{"formula": "α-cristobalite SiO2(101) with a single-silanol density of 4.9 nm⁻²", "case": "reaction Zr-O-H* + InMe3 → Zr-O-InMe2* + CH4 (next cycle's ligand exchange; following O-H* + ZrCl4 → O-ZrCl3* + HCl and then O-ZrCl3* + H2O → O-ZrCl2(OH)* + HCl and then O-ZrCl2(OH)* + H2O → O-ZrCl(OH)2* + HCl and then O-ZrCl(OH)2* + H2O → O-Zr(OH)3* + HCl; the grafted Zr is bonded to one O and one OH of the surface), in-plane supercell area of 1.63 nm²", "xc": "r2SCAN+rVV10", "vacuum-referenced highest occupied level of the unreacted slab [eV]": -7.67, "slab LUMO energy relative to vacuum before the reaction step [eV]": -1.26, "change in the slab's outward dipole per supercell on going from the initial surface to the saddle point [e Å]": -0.02}